Simulation summary

According to r2SCAN+rVV10, C$_{12}$H$_{10}$Br$_2$N$_2$ (P2$_1$/c, monoclinic) has an elastic modulus c$_{11}$ of 38.9 GPa, an elastic modulus c$_{12}$ of 5.8 GPa, an elastic modulus c$_{13}$ of 9.2 GPa, an elastic modulus c$_{22}$ of 15.7 GPa, an elastic modulus c$_{23}$ of 11.1 GPa and an elastic modulus c$_{33}$ of 18.2 GPa.

According to r2SCAN meta-GGA, YNiGaAl$_3$ (Cmcm, orthorhombic) has an elastic modulus c$_{11}$ of 192 GPa, an elastic modulus c$_{12}$ of 44.5 GPa, an elastic modulus c$_{13}$ of 74.3 GPa, an elastic modulus c$_{22}$ of 182 GPa, an elastic modulus c$_{23}$ of 57.7 GPa and an elastic modulus c$_{33}$ of 150 GPa.

According to r2SCAN meta-GGA, Ba$_2$AgAl$_3$ (Cm, monoclinic) has an elastic modulus c$_{46}$ of 5.1 GPa.

At the r2SCAN meta-GGA level, NiIr$_2$Cu (P4mm, tetragonal) shows an elastic modulus c$_{11}$ of 456 GPa, an elastic modulus c$_{12}$ of 178 GPa, an elastic modulus c$_{13}$ of 199 GPa, an elastic modulus c$_{33}$ of 260 GPa, an elastic modulus c$_{44}$ of 172 GPa and an elastic modulus c$_{66}$ of 150 GPa.

According to r2SCAN meta-GGA, IrO2F (Cc) has an elastic modulus c$_{11}$ of 193 GPa, an elastic modulus c$_{12}$ of -6.4 GPa, an elastic modulus c$_{13}$ of 70.5 GPa, an elastic modulus c$_{22}$ of 131 GPa, an elastic modulus c$_{23}$ of 70.7 GPa and an elastic modulus c$_{33}$ of 181 GPa.

According to r2SCAN meta-GGA, Sc$_2$MgPd$_3$ (P4/mmm, tetragonal) has an elastic modulus c$_{11}$ of 148 GPa, an elastic modulus c$_{12}$ of 96.4 GPa, an elastic modulus c$_{13}$ of 91.7 GPa, an elastic modulus c$_{33}$ of 150 GPa, an elastic modulus c$_{44}$ of 45.4 GPa and an elastic modulus c$_{66}$ of 52.3 GPa.

At the r2SCAN+U level, NiPd2O2(SeO4) (C2/c) shows an elastic modulus c$_{46}$ of -10.1 GPa.

According to r2SCAN meta-GGA, ordered Ba$_{0.5}$Ca$_{0.5}$Pd$_4$B (P6/mmm, hexagonal) has an elastic modulus c$_{11}$ of 189 GPa, an elastic modulus c$_{12}$ of 96.9 GPa, an elastic modulus c$_{13}$ of 79.4 GPa, an elastic modulus c$_{33}$ of 221 GPa and an elastic modulus c$_{44}$ of 40.9 GPa.

According to r2SCAN meta-GGA, BaIrO$_4$ (P$\bar{1}$, triclinic) has an elastic modulus c$_{11}$ of 78.5 GPa, an elastic modulus c$_{12}$ of 46.6 GPa, an elastic modulus c$_{13}$ of 54.8 GPa, an elastic modulus c$_{22}$ of 189 GPa, an elastic modulus c$_{23}$ of 51.0 GPa and an elastic modulus c$_{33}$ of 87.1 GPa.

At the r2SCAN meta-GGA level, Ba$_4$Bi$_3$MgO$_{12}$ (Im$\bar{3}$m, cubic) shows an elastic modulus c$_{11}$ of 226 GPa, an elastic modulus c$_{12}$ of 64.5 GPa and an elastic modulus c$_{44}$ of 71.4 GPa.

According to r2SCAN+rVV10, C$_{24}$H$_{19}$NO$_5$S (P1, triclinic) has an elastic modulus c$_{24}$ of 1.4 GPa, an elastic modulus c$_{25}$ of -0.1 GPa, an elastic modulus c$_{26}$ of 0.1 GPa, an elastic modulus c$_{34}$ of 3.6 GPa, an elastic modulus c$_{35}$ of 1.9 GPa and an elastic modulus c$_{36}$ of 1.0 GPa.

According to r2SCAN meta-GGA, Ba$_3$Zn$_2$Sn$_4$ (C2/m, monoclinic) has an elastic modulus c$_{11}$ of 63.2 GPa, an elastic modulus c$_{12}$ of 24.1 GPa, an elastic modulus c$_{13}$ of 19.0 GPa, an elastic modulus c$_{22}$ of 91.7 GPa, an elastic modulus c$_{23}$ of 19.8 GPa and an elastic modulus c$_{33}$ of 79.2 GPa.